{"formula": "wurtzite AlN with La on 33.3% of the cation sites", "case": "(0001) film at +3% biaxial strain, one quasi-random Al32La16N48 cell", "xc": "r2SCAN+rVV10", "remark": "not checked against measurements", "a-axis lattice constant [Å]": 3.479, "lattice parameter c [Å]": 5.265}
{"formula": "clean MgO(100) slab", "case": "Si atom (bonded to 3 Cl and Si, and to O of the surface) of intact adsorbed Si2Cl6, surface coverage 0.71 nm⁻²", "xc": "r2SCAN ΔSCF on r2SCAN+rVV10 geometries", "remark": "not checked against measurements; a bond of the surface opens", "ΔEB(Si 2p3/2) relative to Si coordinated by 3 Cl and one Si in Si2Cl6 gas [eV]": -2.03, "initial-state contribution to the Si 2p3/2 core-level shift relative to Si bonded to 3 Cl and Si in gas-phase Si2Cl6 [eV]": -1.03, "final-state contribution to the Si 2p3/2 core-level shift relative to Si bonded to 3 Cl and Si in gas-phase Si2Cl6 [eV]": -1.00}
{"formula": "oxygen vacancy in amorphous indium–gallium oxide (In:Ga atomic ratio 3:1)", "case": "model 1 (180 atoms/cell)", "xc": "HISS", "remark": "a learned potential made the glass; not checked against measurements", "activation energy for long-range migration out of the deepest trap site, charge +2 [eV]": 1.49}
{"formula": "amorphous Si3N4 surface with 4.3 NH2 nm⁻² and 4.3 NH nm⁻²", "case": "reaction N-H* + Ru(EtCp)(dmpd) → N-Ru(EtCp)* + Hdmpd (Ru(EtCp)(dmpd) = (2,4-dimethylpentadienyl)(ethylcyclopentadienyl)ruthenium) at a full inhibitor layer of acetic acid (bound by AcOH + NH2* → C2H3O2* + NH3; 4.3 per nm²), at a gas pressure of 10 Pa, in a 1.16 nm² simulation cell", "xc": "transition-state theory on r2SCAN+rVV10", "remark": "not checked against measurements; its edge-sharing tetrahedra may be unusually reactive; one patch of a glass that a learned potential made; the slab has a lower form; with estimated vibrations", "Arrhenius activation energy for desorption of the gaseous product at 250 °C [eV]": 1.00, "log10 of the prefactor of desorption of the gaseous product in s⁻¹ at 250 °C": 20.1, "250 °C desorption rate constant of the gaseous product, as log10(k/s⁻¹)": 10.4}
{"formula": "gaseous IrBr", "case": "name: iridium monobromide", "xc": "r2SCAN-D4//ωB97X-D3(BJ)", "remark": "not checked against measurements; includes a large, rough spin-orbit shift", "vertical electron affinity [eV]": 1.86}
{"formula": "layer of adsorbed NH3 on Ni/Si-terminated NiSi(010) (lattice parameters b < a < c)", "case": "1.16 nm² of surface per periodic cell", "xc": "harmonic free energies on r2SCAN+rVV10//rev-vdW-DF2", "remark": "not checked against measurements; rough, and ignores reactions", "equilibrium θ under NH3 (10 Pa, 200 °C) [per nm²]": 0.9, "equilibrium θ under NH3 (10 Pa, 300 °C) [per nm²]": 0.0, "equilibrium θ under NH3 (10 Pa, 400 °C) [per nm²]": 0.0}
{"formula": "am-HfO2 with a surface OH concentration of 6.7 per nm²", "case": "Cl atom (in Cl3Si; bonded to Si; one of 3 alike) of reacted SiCl4 (split into Cl3Si (on O) and Cl (on Hf)), surface coverage 0.84 nm⁻²", "xc": "PBEsol ΔSCF on r2SCAN+rVV10 geometries", "remark": "its lab check passed, but had no case like this; one small patch, and a learned potential made the glass; other products may be lower", "Cl 2p3/2 core-level binding energy (CLBE, from the surface's pre-adsorption vacuum level, aligned to one measured peak) [eV]": 205.01}
{"formula": "amorphous Ta2O5 film surface with an areal OH density of 4.7/nm²", "case": "MoO2Cl2 adsorbed on a full inhibitor layer of bis(dimethylamino)dimethylsilane (bound by SiMe2(NMe2)2 + H* → SiC4H12N* + C2H7N; 3.1 per nm²), less one molecule per cell,, cell footprint 1.27 nm²", "xc": "rev-vdW-DF2//r2SCAN+rVV10", "remark": "not checked against measurements; a better pose may have been missed; one patch of a glass that a learned potential made; the slab has a lower form", "molecular ΔE_ads (negative for binding) [eV]": -0.40}
{"formula": "Si2N2O", "sg": "Cmc21", "case": "substitutional Sn on the Si site, defect charge -1, electron spin 1/2, point symmetry ~C1", "xc": "DD-PBE0 on HSE06 geometries", "remark": "this charge is never the stable one", "sum of N atomic spin populations [electrons]": 0.29, "sum of O atomic spin populations [electrons]": 0.23, "sum of Si atomic spin populations [electrons]": 0.03, "sum of Sn atomic spin populations [electrons]": 0.45}
{"formula": "amorphous phase of In-Ga-Zn-O with 4:1:1 cation stoichiometry", "case": "In atom (bonded to 6 O at 2.06 to 2.43 Å) (the lower in coupling of 2 such), pristine, quenched model 3", "xc": "r2SCAN with semicore states", "remark": "such values missed their lab check, which had only other elements; a learned potential made the glass", "¹¹⁵In quadrupolar coupling constant C_Q [MHz]": -252}
{"formula": "Co_4/RuO2(110) (clean surface)", "case": "energetically preferred 3D or upright adsorption geometry", "xc": "DFT-PBEsol", "remark": "the slab's magnetism may be an artefact", "shortest Co-Co bond length in the cluster [Å]": 2.19, "nearest-neighbor distance to a surface O atom [Å]": 1.83, "sum of the Bader charges of the cluster atoms [e]": 1.68, "net Hirshfeld spin moment of the cluster [μ_B]": 7.7, "cluster–support adhesion energy, E_adh (gas-phase cluster fixed in the adsorbed geometry as reference, positive for binding) [eV]": 8.92}
{"formula": "Si0.5Ge0.5(100)-2×1 with 1 ML of H (one on every dimer atom)", "case": "C atom (in CO; bonded to O, and to Si and Ge of the surface) of reacted CO (inserted into a surface Ge-Si bond), surface coverage 0.82 nm⁻²", "xc": "r2SCAN ΔSCF on r2SCAN+rVV10 geometries", "remark": "not checked against measurements; one random arrangement of the alloy; other products may be lower", "initial-state component of the C 1s binding energy shift with respect to C bound to O in gaseous CO [eV]": -0.38}
{"formula": "SiF2CH3(ads) on Si-terminated MoSi2(112), tetragonal phase", "xc": "optB88-vdW//rev-vdW-DF2", "remark": "the same calculation in rev-vdW-DF2 missed its lab check", "ΔE_form (ref. CH4(g), SiH4(g), HF(g), H2(g)) [eV]": -3.35}
{"formula": "amorphous InZnO_x (In/Zn = 1/1)", "case": "In atom (bonded to 6 O; 2.64 Å from the defect) at an O vacancy (charge 0; the missing O was bonded to 4 In; nearest metals In at 1.7 Å, In at 2.2 Å, In at 2.3 Å, In at 2.6 Å and Zn at 3.1 Å)", "xc": "DFT (r2SCAN)", "remark": "not checked against measurements; a learned potential made the glass; includes a lasting rearrangement of the glass; with the core hole its sign may differ", "initial-state indium 1s core-electron binding energy minus its mean value in the film without defects [eV]": -0.08, "initial-state In 1s core-level shift (CLS) from the same atom's binding energy in the pristine structure [eV]": -0.04}
{"formula": "Pd5TlAs", "sg": "P4/mmm", "case": "r2SCAN structure", "xc": "HSE06 + Boltzmann transport with a constant mean free path", "remark": "the same calculation in r2SCAN missed its lab check", "apparent carrier conc. n_Hall at 295 K (from magnitude of avg. RH) [×10²² cm⁻³]": 8.76, "carrier Hall mobility normalised to a mean free path of 1 nm at 295 K [cm²/(V s)]": 0.199}
{"formula": "electron-impact production of O⁺ from gaseous OsO with neutral Os and 2 free electrons in the final state", "xc": "B2GP-PLYP-D3(BJ)//ωB97X-D3(BJ)", "remark": "not checked against measurements; a ground state's spin is unsure; lacks the spin-orbit correction", "0 K thermochemical threshold energy [eV]": 18.77}
{"formula": "an O vacancy holding one H in amorphous In-Ga-Zn oxide (In:Ga:Zn = 2:1:3)", "case": "mean over sites", "xc": "HSE06 (relaxed in HSE06) + transition-state theory with r2SCAN prefactors", "remark": "a learned potential made the glass; not checked against measurements; in r2SCAN it would probably ionise first at some sites", "log10 hopping rate [s⁻¹], metal-bound H to OH, lowest-Ea hop, charge state +1, 100 °C": -3.4, "log10 hopping rate [s⁻¹], metal-bound H to OH, lowest-Ea hop, charge state +1, 250 °C": 1.3, "log10 hopping rate [s⁻¹], metal-bound H to OH, lowest-Ea hop, charge state +1, 400 °C": 3.9}
{"formula": "conversion of [B(OH)3] to [BF(OH)2] in water with uptake of HF and release of H2O", "xc": "PBE0-D3(BJ)/SMD//B3LYP-D4 with no outer waters", "remark": "not checked against measurements, and ωB97M-V/SMD's mean absolute error on binding constants is 8.1 log units", "log_10 K (25 °C)": 2.3}
{"formula": "LuPt2B", "sg": "P6222", "case": "r2SCAN structure", "xc": "r2SCAN + spin-orbit coupling + Boltzmann transport with a constant mean free path", "remark": "the same calculation in r2SCAN missed its lab check; the mean Hall coefficient's sign depends on the scattering that is assumed", "ordinary Hall coefficient for B ∥ a and ωcτ ≪ 1 at 295 K (RH < 0 for electrons) [×10⁻¹⁰ m³/C]": 19.2, "ordinary Hall resistivity per unit field ρH/B at 295 K for weak B along c (negative for electron-like conduction) [×10⁻¹⁰ m³/C]": 37.9, "ordinary Hall effect (OHE) coefficient averaged over orientations at 295 K (weak field, negative for electrons) [×10⁻¹⁰ m³/C]": 25.5}
{"formula": "alpha-Al2O3", "case": "substitutional Bi on the Al site", "xc": "r2SCAN with HSE06 band edges", "remark": "such peaks were too low in GaN", "luminescence band maximum for radiative capture of an electron by the defect with charge +1 [eV]": 4.09}
{"formula": "InGaZnO4 in the amorphous state", "case": "H atom (neighbours Zn at 1.63 Å (which has 3 O), Zn at 1.68 Å (4 O); nearest O at 2.54 and 2.59 Å) at interstitial H (charge -1; as H on metal; nearest metals Zn at 1.6 Å, Zn at 1.7 Å, In at 3.2 Å, In at 3.2 Å and Ga at 3.3 Å)", "xc": "HSE06 on r2SCAN geometries", "remark": "such values missed their lab check, which had only other elements; a learned potential made the glass; usually not the lowest form at this charge", "quadrupolar coupling C_Q(²H) [MHz]": 0.073, "EFG tensor asymmetry": 0.34}
{"formula": "homogeneous gas-phase protolytic reaction between BCl3 and HI producing BCl2I and HCl", "xc": "CCSD(T)//ωB97X-D3(BJ)", "ΔH_rxn at 298 K [kJ/mol]": 23.6}
{"formula": "gaseous HSO2⁺", "case": "singlet, rearranged, cation of: hydridodioxosulfur", "xc": "ωB97X-D3(BJ)", "smallest S–O separation [Å]": 1.401, "d(S–H) [Å]": 2.155}
{"formula": "gas-phase dissociation Ru(acac)2⁺ → Ru(acac)⁺ + acac", "case": "acac: acetylacetonato", "xc": "ωB97M-V//ωB97X-D3(BJ)", "remark": "not checked against measurements", "ΔE_diss(0 K) [eV]": 4.41}
{"formula": "the gas-phase dissociative ionization e⁻ + IrO2F → IrOF + O⁺ + 2 e⁻", "xc": "PBE0-D3(BJ)//ωB97X-D3(BJ)", "remark": "not checked against measurements", "0 K thermochemical threshold energy [eV]": 18.11}
{"formula": "OH-terminated a-SiO2, 4.1 OH/nm²", "case": "etch step (*O)2SiF(OH) + HF(g) + NH3(g) → (*O)SiF2(OH) + *OH + NH3(g) (HF breaking the Si-O back bond, with NH3 as the proton's relay), initial bond lengths at one Si site: Si–F 1.59 Å, Si–O 1.59, 1.61, 1.63 Å, cell area 1.45 nm²", "xc": "r2SCAN+rVV10", "remark": "this method missed its lab check on barriers; a better way to the gas may need less; one patch of a glass that a learned potential made; one site of one small amorphous model; the reference surface relaxed to a lower form; the surface is metastable, as it has a lower form", "overall barrier height with desorption, max(Ej − Ei) for state j after state i [eV]": 1.18}
{"formula": "Ni(tmeda)Cl2 adsorbed on Ni-terminated δ-Ni2Si(100) (axes b < a < c)", "case": "tmeda: tetramethylethylenediamine", "xc": "r2SCAN+rVV10//rev-vdW-DF2", "remark": "the same calculation in rev-vdW-DF2 missed its lab check on binding energies; may be bound too weakly, as this method favours another spin", "ΔG_ads (harmonic approximation, 200 °C, 10 Pa) [eV]": -0.92, "ΔG_ads (harmonic approximation, 300 °C, 10 Pa) [eV]": -0.65, "ΔG_ads (harmonic approximation, 400 °C, 10 Pa) [eV]": -0.37}
{"formula": "amorphous Ga-Zn oxide (Ga:Zn = 1:2)", "case": "O atom (bonded to 1 Ga and 3 Zn; 2.40 Å from the defect) at an O vacancy (charge +2; the missing O was bonded to 2 Ga and 2 Zn; nearest metals Zn at 1.6 Å, Zn at 2.1 Å, Ga at 2.4 Å, Ga at 2.9 Å and Zn at 3.1 Å)", "xc": "HSE06 on r2SCAN geometries", "remark": "such values missed their lab check; a learned potential made the glass; includes a lasting rearrangement of the glass", "electric quadrupole coupling constant C_Q of the O-17 nucleus [MHz]": -1.58}
{"formula": "4H-SiC", "case": "W in an interstitial position, spin magnetic moments of 0 and 1 μB in charge states +2 and +1, respectively", "xc": "DFT (r2SCAN)", "remark": "such values missed their lab check", "Franck–Condon relaxation energy in charge state +2 after a vertical transition from charge state +1 [eV]": 0.44, "SHR in charge state +2, from the geometry of charge state +1": 16, "ħΩ (charge +2, +2/+1 configuration coordinate) [meV]": 23, "Franck–Condon relaxation energy in charge state +1 after a vertical transition from charge state +2 [eV]": 0.41, "SHR in charge state +1, from the geometry of charge state +2": 12, "ħΩ (charge +1, +2/+1 configuration coordinate) [meV]": 28}
{"formula": "the aqueous equilibrium [B(OH)3] + H2O ⇌ [B(OH)4]⁻ + H⁺", "xc": "PBE0-D3(BJ)/SMD//B3LYP-D4 with no outer waters and a literature proton hydration energy", "remark": "the same calculation in ωB97M-V/SMD missed its lab check; the method's mean absolute error on like measurements is 4.1 log units", "ionisation constant pKa at 25 °C": 15.4}
{"formula": "CH3NH2(ads) → CH3(ads) + NH2(ads) on PtSi(011) with Si termination, axes b < a < c", "xc": "optB88-vdW//rev-vdW-DF2", "remark": "the same calculation in rev-vdW-DF2 missed its lab check", "forward barrier Ea,fwd, referenced to the adsorbed reactant [eV]": 1.64, "saddle-point energy with respect to the gaseous reactant [eV]": 0.14}
{"formula": "gas-phase reaction WCl4(OH)2 → WCl3(OH)2 + Cl", "xc": "a collision-limit estimate on ωB97M-V//PBE0-D3(BJ)", "remark": "not checked against measurements", "log10 of an upper bound on the high-pressure rate constant in s⁻¹ at 200 °C": -4.9, "log10 of an upper bound on the high-pressure rate constant in s⁻¹ at 300 °C": -1.0, "log10 of an upper bound on the high-pressure rate constant in s⁻¹ at 400 °C": 1.8}